| crystal | case | theory | remark | initial-state In 1s binding energy relative to the average for indium in the defect-free film [eV] | initial-state In 1s core-level shift (CLS) from the same atom's binding energy in the pristine structure [eV] |
|---|---|---|---|---|---|
| underdense amorphous InGaZnO4 of density 5.24 g/cm³ | In atom (bonded to 5 O; 3.12 Å from the defect) at an O vacancy with one H 2.8 Å away (charge -1; as H on metal; the missing O was bonded to 2 Ga and 2 Zn; the metals nearest to the vacant site are Ga at 1.5 Å, Ga at 1.6 Å, Zn at 2.5 Å, Zn at 2.8 Å and Ga at 3.6 Å) | DFT (r2SCAN) | not checked against measurements; a learned potential made the glass; metals trap two of the electrons, and in HSE06 such forms are almost never as stable as charge +1; without the cell's charged background, about 0.2 eV higher per unit of positive charge; with the core hole its sign may differ | -0.32 | 0.09 |